Relaxed structures from a DFT study of these cases:
- an As vacancy with added Cl near the interface of Al2O3 on cation-terminated In0.5Ga0.5As(001)
- an As vacancy near the interface of Al2O3 on cation-terminated In0.5Ga0.5As(001)

They can include metastable forms and reference structures, such as a clean host or a free molecule. Learned potentials proposed many of the starting structures, and made any amorphous part.

A periodic cell (Al58As47ClGa28H2In28O98), relaxed in r2SCAN:
262
Lattice="11.849 0 0 0 11.7451 0 0.4268 0.5867 31.418" pbc="T T T"
In 6.548 5.616 0.024
In 0.473 0.113 0.058
Ga 9.114 3.129 0.106
O 7.882 10.593 0.137
Ga 2.676 3.308 0.24
In 11.45 6.599 0.283
In 6.142 0.066 0.455
Ga 8.985 9.275 0.849
Ga 2.921 9.174 0.863
As 4.392 4.746 1.509
As 7.656 1.814 1.657
As 10.265 4.713 1.664
As 7.542 7.467 1.738
As 1.687 1.669 1.822
As 1.56 7.474 1.833
As 10.557 10.785 1.879
As 4.432 10.638 2.006
In 0.055 3.218 3.111
In 5.927 3.27 3.069
Ga 9.028 0.368 3.214
Ga 3.115 6.085 3.18
Ga 8.887 6.077 3.237
In 6.006 8.961 3.268
In 0.086 9.12 3.31
Ga 3.009 0.352 3.387
As 1.692 4.641 4.615
As 7.642 10.54 4.601
As 4.46 1.803 4.705
As 10.311 1.845 4.702
As 7.521 4.636 4.681
As 4.338 7.599 4.719
As 10.297 7.577 4.662
As 1.687 10.556 4.784
In 6.037 0.24 6.098
In 11.885 0.316 6.149
Ga 3.034 3.225 6.134
In 0.094 6.127 6.093
Ga 8.956 9.079 6.112
Ga 8.92 3.233 6.165
In 5.976 6.143 6.155
Ga 3.03 9.09 6.21
As 7.578 1.729 7.605
As 1.664 1.771 7.606
As 4.376 4.676 7.614
As 10.317 4.696 7.593
As 1.644 7.608 7.611
As 7.575 7.641 7.597
As 4.429 10.562 7.614
As 10.292 10.556 7.589
Ga 3.045 0.299 9.039
Ga 3.017 6.147 9.05
Ga 8.952 6.168 9.039
Ga 8.931 0.264 9.065
In 5.981 3.204 9.064
In 11.888 3.213 9.08
In 5.983 9.081 9.107
In 11.88 9.085 9.053
As 10.28 1.735 10.534
As 4.391 1.752 10.545
As 1.633 4.725 10.521
As 7.581 4.701 10.504
As 4.391 7.557 10.539
As 10.299 7.61 10.537
As 1.658 10.572 10.465
As 7.576 10.56 10.562
Ga 3.016 3.27 11.935
Ga 2.996 9.072 11.891
In 6.015 0.32 12.039
In 11.909 0.259 11.959
Ga 8.915 3.234 11.973
In 11.9 6.167 12.03
Ga 8.923 9.056 11.998
In 6.012 6.126 12.051
As 4.335 10.508 13.324
As 1.621 1.84 13.364
As 10.332 10.504 13.411
As 7.566 1.865 13.506
As 4.384 4.633 13.51
As 10.282 4.696 13.484
As 7.601 7.592 13.532
As 1.598 7.72 13.475
Ga 2.975 0.295 14.683
Ga 8.999 0.301 14.79
Ga 3.096 6.285 14.761
In 11.804 3.12 14.884
In 5.957 9.167 14.864
Ga 8.908 6.067 15.03
In 5.867 3.156 15.142
In 11.747 9.03 15.052
As 4.591 1.153 16.233
Cl 1.533 4.946 16.16
As 1.532 10.721 16.195
As 7.537 10.748 16.185
As 4.431 7.589 16.379
As 10.361 1.656 16.466
As 7.591 4.599 16.548
As 10.275 7.464 16.645
Ga 2.775 9.032 17.393
Ga 8.676 9.164 17.552
In 6.35 6.491 17.834
In 0.353 0.516 18.016
Ga 9.138 3.145 18.024
Ga 3.446 1.882 18.156
O 1.45 7.911 18.171
In 6.571 0.547 18.346
In 11.957 6.291 18.405
O 7.254 8.253 18.405
O 1.621 2.13 18.548
H 10.071 4.24 18.667
O 8.364 1.852 19.049
O 4.445 3.204 19.015
O 2.696 10.006 19.055
O 8.677 10.204 19.185
O 3.49 5.983 19.499
Al 1.307 8.94 19.597
O 3.888 0.775 19.668
O 0.773 4.713 19.692
Al 4.647 4.754 19.787
O 6.138 5.776 19.811
Al 7.085 9.345 19.828
O 11.458 9.333 19.843
O 5.529 10.118 19.908
O 11.664 11.772 19.949
Al 1.204 3.027 20.019
Al 3.922 10.786 20.131
Al 10.176 10.678 20.156
O 11.739 6.978 20.507
Al 4.426 2.238 20.689
Al 8.156 1.556 20.801
O 11.526 2.563 20.803
O 6.356 2.176 20.916
O 2.264 8.28 20.94
Al 3.174 6.806 20.955
O 2.622 2.994 21.093
O 9.668 0.529 21.183
Al 0.517 5.541 21.243
O 7.243 8.196 21.216
O 4.817 3.998 21.418
Al 6.243 6.702 21.368
Al 10.992 8.382 21.382
O 9.609 9.607 21.476
Al 11.484 0.884 21.643
O 8.635 3.166 21.589
O 3.129 10.611 21.796
Al 6.76 3.689 21.945
O 7.451 11.927 21.925
Al 10.371 3.325 21.97
O 2.172 5.679 21.966
O 4.595 6.932 21.991
O 4.384 1.135 22.192
O 11.034 4.944 22.249
O 1.303 0.959 22.385
O 6.965 5.442 22.387
Al 3.096 4.11 22.452
O 9.905 7.417 22.498
Al 8.501 8.578 22.528
O 0.358 9.053 22.541
Al 2.17 9.224 22.467
Al 6.077 1.047 22.614
Al 9.055 11.483 22.835
Al 2.903 12.091 22.823
O 10.934 11.466 23.083
O 11.08 2.33 23.249
O 6.56 2.677 23.378
Al 10.323 6.054 23.505
O 1.648 3.771 23.624
O 2.911 8.098 23.641
O 4.192 4.767 23.707
O 8.587 9.974 23.719
Al 1.101 2.075 23.801
Al 3.854 6.573 23.801
O 7.63 7.697 23.865
Al 11.853 10.227 23.852
O 8.892 1.179 23.966
Al 7.321 5.993 24.063
O 1.826 10.329 24.093
O 9.001 5.185 24.254
O 2.847 1.298 24.353
O 6.242 12.18 24.383
O 11.796 6.379 24.457
Al 7.381 1.769 24.621
Al 1.221 5.122 24.751
O 5.315 6.803 24.755
Al 10.37 1.67 24.9
Al 8.209 8.936 25.13
Al 2.44 8.977 25.109
O 12.146 1.462 25.245
Al 5.077 4.669 25.251
O 6.843 4.784 25.26
O 2.672 5.949 25.273
O 11.056 9.549 25.262
O 6.387 9.535 25.42
O 9.506 7.561 25.577
Al 8.579 4.135 25.716
Al 11.44 7.772 25.729
O 10.277 3.35 25.784
Al 3.733 1.469 25.884
Al 5.431 8.15 25.915
Al 6.117 11.217 25.863
O 4.663 3.035 25.969
O 7.864 2.517 26.092
O 1.284 8.311 26.232
O 3.765 8.754 26.23
O 9.792 0.492 26.283
O 1.07 4.307 26.326
O 4.611 11.808 26.54
O 8.625 9.695 26.725
Al 10.319 10.502 26.717
Al 0.779 1.046 26.854
O 4.573 5.36 26.923
Al 2.659 5.107 27.034
O 2.435 1.491 27.128
Al 11.453 3.66 27.097
Al 9.412 6.639 27.074
O 11.177 6.56 27.068
O 6.609 7.462 27.1
O 12.134 11.171 27.074
O 6.981 12.043 27.216
O 8.768 5.025 27.267
Al 8.497 1.261 27.372
Al 2.632 8.092 27.61
Al 4.897 3.661 27.74
O 11.585 2.066 27.88
O 1.955 6.448 28.003
Al 5.636 6.324 28.144
Al 7.662 8.822 28.056
O 3.143 3.809 28.22
O 10.854 9.444 28.227
O 4.199 7.557 28.42
Al 5.445 12.105 28.356
O 4.95 2.09 28.474
O 6.311 4.602 28.485
Al 12.144 6.197 28.464
O 8.895 7.448 28.487
O 6.091 9.7 28.463
O 8.86 2.647 28.555
Al 0.391 10.413 28.633
Al 8.055 4.201 28.728
O 11.772 4.489 28.697
O 1.988 9.521 28.7
Al 3.116 1.955 28.763
O 9.258 12.029 28.823
O 3.743 11.9 29.149
Al 10.563 1.419 29.228
Al 5.219 8.558 29.448
Al 10.022 8.465 29.475
O 8.465 9.486 29.543
O 11.463 7.177 29.693
O 11.764 11.773 29.725
O 6.211 7.104 29.76
Al 3.052 10.473 29.768
Al 8.09 11.146 29.792
O 6.54 12.026 29.834
O 1.75 2.13 29.921
Al 0.659 3.528 30.025
O 8.351 4.737 30.441
O 10.914 2.671 30.582
O 4.201 9.378 30.597
H 4.15 3.244 30.699
O 1.505 4.651 31.071
O 10.481 8.804 31.197
O 2.153 10.78 31.248

A periodic cell (Al58As47ClGa28H2In28O98, charge +1, net moment 1 μB), relaxed in r2SCAN:
262
Lattice="11.849 0 0 0 11.7451 0 0.4268 0.5867 31.418" pbc="T T T"
In 6.548 5.638 0.024
In 0.479 0.124 0.06
Ga 9.114 3.144 0.106
O 7.888 10.604 0.139
Ga 2.676 3.327 0.241
In 11.452 6.613 0.277
In 6.148 0.076 0.46
Ga 2.926 9.184 0.861
Ga 8.993 9.288 0.852
As 4.397 4.762 1.512
As 7.661 1.828 1.659
As 10.27 4.728 1.665
As 7.548 7.483 1.744
As 1.695 1.683 1.825
As 1.563 7.485 1.832
As 10.563 10.801 1.882
As 4.436 10.649 2.009
In 0.064 3.236 3.111
In 5.934 3.288 3.067
Ga 9.035 0.387 3.216
Ga 3.122 6.102 3.182
Ga 8.896 6.093 3.239
In 6.013 8.979 3.273
In 0.096 9.135 3.307
Ga 3.019 0.368 3.391
As 1.702 4.658 4.622
As 7.649 10.561 4.61
As 4.473 1.823 4.711
As 10.32 1.864 4.707
As 7.529 4.651 4.686
As 4.345 7.616 4.726
As 10.306 7.599 4.665
As 1.695 10.569 4.787
In 6.051 0.267 6.108
In 11.896 0.334 6.145
Ga 3.047 3.243 6.137
In 0.106 6.151 6.09
Ga 8.967 9.101 6.113
Ga 8.931 3.253 6.168
In 5.986 6.16 6.155
Ga 3.037 9.104 6.213
As 1.675 1.787 7.61
As 7.599 1.751 7.627
As 4.388 4.697 7.625
As 10.33 4.722 7.595
As 1.652 7.623 7.627
As 7.587 7.66 7.6
As 4.429 10.587 7.617
As 10.307 10.578 7.599
Ga 3.044 0.313 9.045
Ga 8.969 6.194 9.037
Ga 8.962 0.29 9.079
In 5.992 3.227 9.072
In 11.904 3.239 9.069
Ga 3.026 6.16 9.061
In 5.992 9.108 9.091
In 11.888 9.105 9.062
As 1.646 4.726 10.542
As 7.606 4.727 10.508
As 4.392 7.599 10.535
As 1.65 10.599 10.494
As 4.395 1.764 10.55
As 10.323 1.766 10.558
As 10.311 7.631 10.556
As 7.587 10.58 10.556
Ga 2.982 9.085 11.899
In 6.033 0.342 12.022
In 11.941 0.305 12.014
Ga 3.02 3.258 11.954
Ga 8.954 3.271 11.976
In 6.029 6.171 12.011
In 11.919 6.182 12.035
Ga 8.929 9.09 11.995
As 4.368 10.518 13.32
As 10.298 10.566 13.426
As 1.692 1.828 13.48
As 7.585 1.888 13.492
As 4.412 4.666 13.455
As 10.309 4.717 13.512
As 7.606 7.619 13.525
As 1.609 7.737 13.49
Ga 3.107 6.267 14.743
Ga 8.993 0.362 14.823
Ga 3.039 11.955 14.759
In 11.813 3.142 14.942
In 5.921 9.12 14.858
Ga 8.96 6.144 15.034
In 11.729 9.069 15.019
In 5.951 3.276 15.061
Cl 1.705 4.852 16.101
As 1.554 10.7 16.23
As 7.518 10.724 16.184
As 4.604 1.352 16.281
As 4.445 7.549 16.385
As 10.344 1.631 16.519
As 7.638 4.611 16.549
As 10.307 7.524 16.614
Ga 2.783 8.974 17.399
Ga 8.714 9.136 17.506
In 6.377 6.476 17.842
In 0.36 0.484 18.043
Ga 8.876 2.905 18.036
Ga 3.408 2.001 18.173
O 1.463 7.885 18.16
In 6.334 12.032 18.154
In 11.999 6.161 18.413
O 7.274 8.255 18.391
O 1.617 2.099 18.616
O 7.906 1.52 18.937
O 4.459 3.242 19.037
H 9.656 3.786 19.042
O 2.774 9.961 19.064
O 8.714 10.212 19.128
O 3.5 5.997 19.515
O 4.053 0.791 19.566
Al 1.318 8.876 19.598
O 5.721 10.421 19.65
O 0.851 4.649 19.831
Al 4.662 4.782 19.815
O 6.157 5.789 19.82
O 11.478 9.313 19.836
Al 7.186 9.364 19.791
O 11.67 11.747 19.967
Al 1.209 2.975 20.112
Al 10.194 10.646 20.142
Al 3.958 10.823 20.098
O 11.817 6.976 20.557
Al 4.443 2.247 20.717
Al 8.052 1.459 20.774
O 11.503 2.509 20.811
O 6.313 2.144 20.935
O 2.298 8.273 20.943
Al 3.177 6.789 20.984
O 9.612 0.501 21.125
O 2.665 2.928 21.14
O 7.189 8.249 21.2
Al 0.534 5.527 21.309
O 4.833 4.005 21.433
Al 6.251 6.705 21.383
Al 11.008 8.357 21.381
O 9.592 9.559 21.427
O 8.6 3.093 21.509
Al 11.457 0.858 21.65
O 3.182 10.601 21.755
Al 10.337 3.293 21.947
Al 6.761 3.671 21.945
O 7.398 11.875 21.928
O 2.205 5.674 22.028
O 4.609 6.931 22.001
O 4.368 1.089 22.184
O 11.001 4.915 22.25
O 1.289 0.924 22.389
O 6.983 5.431 22.38
Al 2.189 9.222 22.448
Al 3.106 4.09 22.486
O 9.899 7.403 22.488
Al 8.5 8.568 22.516
O 0.373 9.061 22.533
Al 6.049 1.026 22.651
Al 9.026 11.478 22.826
Al 2.887 12.049 22.854
O 10.902 11.437 23.03
O 11.052 2.305 23.238
O 6.559 2.661 23.378
Al 10.31 6.04 23.502
O 1.629 3.759 23.62
O 2.923 8.11 23.637
O 4.2 4.75 23.727
O 8.587 9.962 23.696
Al 1.09 2.06 23.798
Al 3.837 6.56 23.817
O 7.617 7.69 23.84
Al 11.859 10.24 23.829
O 8.876 1.165 23.955
O 1.86 10.364 24.045
Al 7.311 5.987 24.065
O 8.989 5.178 24.254
O 2.845 1.304 24.354
O 11.791 6.374 24.438
O 6.231 12.174 24.401
Al 7.374 1.762 24.634
Al 1.211 5.117 24.751
O 5.311 6.799 24.755
Al 10.352 1.674 24.906
Al 8.202 8.934 25.117
Al 2.453 9 25.096
O 12.131 1.439 25.232
O 11.063 9.564 25.24
Al 5.08 4.662 25.268
O 6.841 4.779 25.266
O 2.662 5.949 25.263
O 6.386 9.533 25.408
O 9.504 7.566 25.555
Al 8.577 4.137 25.722
Al 11.443 7.781 25.708
O 10.279 3.354 25.778
Al 3.729 1.47 25.893
Al 5.429 8.15 25.913
Al 6.111 11.208 25.884
O 4.667 3.03 25.981
O 7.871 2.518 26.09
O 1.287 8.329 26.203
O 3.767 8.769 26.222
O 9.781 0.497 26.279
O 1.066 4.307 26.325
O 4.603 11.807 26.547
O 8.623 9.699 26.707
Al 10.317 10.507 26.708
Al 0.771 1.052 26.851
O 4.566 5.362 26.924
Al 2.654 5.111 27.035
O 2.425 1.498 27.127
Al 11.445 3.669 27.101
O 11.179 6.577 27.053
Al 9.413 6.652 27.063
O 6.611 7.463 27.092
O 12.13 11.176 27.069
O 6.977 12.052 27.222
O 8.774 5.035 27.266
Al 8.494 1.269 27.383
Al 2.632 8.104 27.6
Al 4.892 3.665 27.753
O 11.577 2.072 27.875
O 1.949 6.462 27.988
Al 7.66 8.831 28.047
Al 5.635 6.331 28.142
O 3.136 3.814 28.221
O 10.847 9.454 28.218
O 4.198 7.566 28.408
O 6.084 9.709 28.442
Al 5.439 12.111 28.368
O 4.943 2.095 28.486
O 6.309 4.611 28.483
Al 12.139 6.212 28.456
O 8.895 7.461 28.475
O 8.851 2.66 28.554
Al 12.235 10.421 28.63
Al 8.054 4.216 28.731
O 11.77 4.502 28.695
O 1.983 9.527 28.692
Al 3.107 1.959 28.766
O 9.258 12.042 28.828
Al 10.57 1.424 29.234
O 3.732 11.906 29.151
Al 5.216 8.57 29.438
Al 10.018 8.476 29.47
O 8.458 9.496 29.535
O 11.459 7.19 29.686
O 11.767 11.781 29.723
O 6.21 7.118 29.754
Al 3.043 10.477 29.767
Al 8.092 11.155 29.797
O 6.537 12.025 29.84
O 1.743 2.142 29.924
Al 0.656 3.545 30.029
O 8.351 4.755 30.443
O 10.913 2.685 30.581
O 4.199 9.386 30.591
H 4.149 3.268 30.696
O 1.503 4.667 31.073
O 10.48 8.818 31.191
O 2.15 10.784 31.249

A periodic cell (Al58As47ClGa28H2In28O98, charge +1, net moment 1 μB), relaxed in r2SCAN:
262
Lattice="11.849 0 0 0 11.7451 0 0.4268 0.5867 31.418" pbc="T T T"
In 6.535 5.647 0.019
In 0.473 0.136 0.055
Ga 9.105 3.156 0.106
O 7.884 10.615 0.143
Ga 2.669 3.333 0.241
In 11.452 6.613 0.276
In 6.143 0.082 0.469
Ga 8.987 9.294 0.849
Ga 2.913 9.186 0.852
As 4.399 4.756 1.515
As 7.665 1.829 1.663
As 10.271 4.727 1.666
As 7.549 7.481 1.743
As 1.699 1.68 1.824
As 1.565 7.48 1.831
As 10.565 10.798 1.881
As 4.432 10.639 2.006
In 0.064 3.228 3.111
In 5.938 3.283 3.072
Ga 9.039 0.379 3.218
Ga 3.125 6.095 3.182
Ga 8.897 6.087 3.239
In 6.012 8.971 3.273
In 0.096 9.129 3.305
Ga 3.021 0.357 3.391
As 1.712 4.641 4.621
As 7.657 10.545 4.611
As 4.482 1.806 4.711
As 10.33 1.847 4.711
As 7.54 4.637 4.691
As 4.355 7.598 4.73
As 10.314 7.583 4.667
As 1.702 10.551 4.79
In 6.061 0.248 6.11
Ga 3.057 3.221 6.139
In 0.118 6.132 6.089
Ga 8.975 9.081 6.116
In 11.905 0.313 6.151
Ga 8.94 3.233 6.172
In 5.996 6.141 6.162
Ga 3.045 9.081 6.216
As 7.615 1.723 7.632
As 1.692 1.758 7.615
As 4.404 4.668 7.631
As 10.351 4.693 7.596
As 1.667 7.592 7.633
As 7.605 7.634 7.608
As 10.32 10.549 7.606
As 4.446 10.558 7.616
Ga 3.062 0.277 9.048
Ga 8.994 6.163 9.038
Ga 8.976 0.258 9.088
In 6.006 3.192 9.079
In 11.92 3.206 9.075
Ga 3.042 6.125 9.069
In 6.007 9.082 9.096
In 11.901 9.069 9.067
As 7.642 4.684 10.503
As 4.414 7.564 10.54
As 1.675 10.552 10.495
As 4.418 1.718 10.557
As 10.35 1.723 10.568
As 1.669 4.68 10.552
As 10.333 7.589 10.568
As 7.605 10.545 10.569
Ga 3.005 9.044 11.913
In 6.051 0.301 12.044
In 11.97 0.252 12.018
Ga 3.038 3.201 11.964
Ga 8.98 3.226 11.985
In 6.07 6.133 11.993
In 11.947 6.137 12.044
Ga 8.947 9.048 12.004
As 4.384 10.475 13.342
As 4.469 4.609 13.423
As 10.329 10.511 13.432
As 1.724 1.752 13.501
As 7.616 1.843 13.507
As 10.343 4.667 13.526
As 7.621 7.58 13.534
As 1.638 7.684 13.506
Ga 3.21 6.239 14.701
Ga 9.026 0.31 14.832
Ga 3.046 11.871 14.82
In 11.802 3.027 14.937
In 5.923 9.066 14.882
Ga 8.971 6.092 15.029
In 11.762 9.033 15.041
In 5.973 3.229 15.075
Cl 1.928 4.655 16.047
As 7.537 10.679 16.176
As 4.629 1.308 16.302
As 1.593 10.583 16.306
As 4.448 7.491 16.403
As 10.376 1.542 16.56
As 7.661 4.577 16.556
As 10.309 7.477 16.605
Ga 8.742 9.115 17.525
Ga 2.815 8.871 17.56
In 6.414 6.468 17.836
Ga 8.912 2.878 18.027
In 0.308 5.813 17.986
In 0.431 0.39 18.094
In 6.386 12.009 18.149
Ga 3.432 1.978 18.19
O 1.413 7.733 18.167
O 7.306 8.245 18.424
O 1.624 2.086 18.611
O 7.915 1.531 18.942
O 4.45 3.267 19.026
H 9.704 3.762 19.022
O 3.177 9.914 18.969
O 8.725 10.231 19.117
O 3.494 6.021 19.5
O 4.073 0.823 19.602
Al 0.906 8.328 19.711
O 5.863 10.529 19.712
O 0.813 4.673 19.769
Al 4.654 4.804 19.802
O 6.154 5.803 19.818
O 11.288 9.264 19.826
Al 7.231 9.383 19.809
O 11.682 11.709 20.015
Al 1.206 2.989 20.088
Al 4.064 10.838 20.103
Al 10.155 10.688 20.156
O 11.826 7.07 20.639
Al 4.442 2.278 20.719
Al 8.044 1.491 20.781
O 11.507 2.529 20.797
O 6.312 2.184 20.94
O 2.258 8.304 20.865
Al 3.18 6.835 20.963
O 9.61 0.547 21.118
O 2.65 2.968 21.122
O 7.173 8.271 21.221
Al 0.52 5.551 21.257
O 4.821 4.039 21.427
Al 6.238 6.725 21.374
O 8.596 3.132 21.501
Al 10.889 8.432 21.462
O 9.505 9.667 21.499
Al 11.458 0.879 21.654
O 3.218 10.623 21.748
Al 10.333 3.317 21.927
Al 6.76 3.705 21.944
O 7.398 11.921 21.948
O 2.187 5.697 21.974
O 4.599 6.969 21.988
O 4.362 1.141 22.202
O 10.977 4.96 22.198
O 1.289 0.95 22.388
O 6.971 5.466 22.385
Al 2.166 9.265 22.373
Al 3.094 4.128 22.465
O 9.823 7.444 22.506
O 0.337 9.126 22.51
Al 8.42 8.623 22.568
Al 6.043 1.068 22.659
Al 9.016 11.494 22.829
Al 2.889 12.066 22.848
O 10.889 11.482 23.048
O 11.052 2.347 23.228
O 6.559 2.703 23.384
Al 10.29 6.06 23.481
O 1.62 3.795 23.607
O 2.879 8.132 23.58
O 4.181 4.789 23.714
O 8.546 10.006 23.749
Al 1.095 2.09 23.793
Al 3.818 6.599 23.809
Al 11.86 10.291 23.835
O 7.578 7.727 23.883
O 8.873 1.201 23.952
O 1.853 10.399 24.019
Al 7.293 6.019 24.073
O 8.975 5.21 24.25
O 6.221 0.469 24.408
O 2.834 1.327 24.354
O 11.767 6.402 24.417
Al 7.374 1.794 24.634
Al 1.196 5.15 24.738
O 5.286 6.831 24.755
Al 10.348 1.704 24.894
Al 2.434 9.019 25.05
O 12.126 1.471 25.225
O 2.643 5.989 25.249
Al 8.18 8.966 25.158
O 11.051 9.596 25.232
Al 5.064 4.689 25.256
O 6.826 4.81 25.269
O 6.37 9.569 25.434
O 9.49 7.602 25.569
Al 8.569 4.165 25.72
Al 11.424 7.811 25.7
O 10.271 3.385 25.77
Al 3.718 1.495 25.891
Al 5.414 8.179 25.917
Al 6.099 11.246 25.889
O 4.652 3.058 25.972
O 7.862 2.548 26.094
O 1.273 8.357 26.174
O 3.747 8.799 26.183
O 9.774 0.526 26.276
O 1.058 4.338 26.313
O 4.593 11.838 26.555
O 8.617 9.731 26.734
Al 10.31 10.537 26.71
Al 0.761 1.079 26.845
O 4.553 5.388 26.914
Al 2.644 5.14 27.026
O 11.173 6.601 27.044
O 2.416 1.523 27.128
Al 11.44 3.697 27.094
Al 9.407 6.676 27.068
O 6.613 7.487 27.085
O 12.118 11.204 27.062
O 6.967 12.083 27.228
O 8.769 5.058 27.265
Al 8.488 1.293 27.381
Al 2.621 8.14 27.569
Al 4.88 3.692 27.743
O 11.569 2.1 27.869
O 1.944 6.498 27.973
Al 5.631 6.353 28.127
Al 7.66 8.851 28.065
O 3.124 3.844 28.215
O 10.849 9.472 28.217
Al 12.138 6.238 28.446
O 4.199 7.604 28.367
Al 5.433 12.146 28.374
O 4.933 2.127 28.485
O 6.303 4.633 28.469
O 8.892 7.478 28.486
O 6.092 9.726 28.462
O 8.852 2.682 28.554
Al 12.232 10.447 28.622
Al 8.046 4.235 28.727
O 11.772 4.527 28.688
O 1.982 9.558 28.671
Al 3.098 1.987 28.765
O 9.252 12.062 28.825
Al 10.56 1.451 29.227
O 3.729 11.933 29.159
Al 5.205 8.585 29.431
Al 10.023 8.495 29.474
O 8.466 9.515 29.548
O 11.461 7.207 29.683
O 11.762 11.806 29.716
O 6.185 7.125 29.75
Al 3.038 10.498 29.759
Al 8.087 11.174 29.798
O 6.534 12.053 29.845
O 1.735 2.164 29.922
Al 0.649 3.567 30.026
O 8.339 4.766 30.442
O 10.906 2.707 30.576
O 4.183 9.395 30.581
H 4.138 3.279 30.688
O 1.498 4.683 31.077
O 10.483 8.825 31.196
O 2.139 10.791 31.241
